{"compound": "Si(001)-(2×1):H surface (termination intact outside the sites involved)", "system": "band of the bend of SiH bonded to B and two Si (mixed with the rock of BH2 bonded to Ge and Si; one mode per cell) at the reacting site after the step BH3(g) → BH2* + H* (at the two atoms of one dimer (bare Si and bare Ge)), lateral cell size 2.4 nm²", "method": "PBEsol", "remark": "not checked against measurements; the product may have lower forms", "IR intensity per cell from the dynamic dipole normal to the surface [km/mol]": 0.0}
{"compound": "(101) surface of α-cristobalite SiO2 with 4.9 Q³ silanols/nm²", "system": "band of the O-H stretch of OH bonded to Si (one mode per cell) at the reacting site after the step O-HfCl3* + N2H4 → O-HfCl2(NHNH2)* + HCl (earlier: HfCl4 binds at O-H and loses Cl as HCl), lateral cell size 1.6 nm²", "method": "PBEsol", "remark": "not checked against measurements; the product may have lower forms", "IR intensity per cell from the dynamic dipole normal to the surface [km/mol]": 1.7}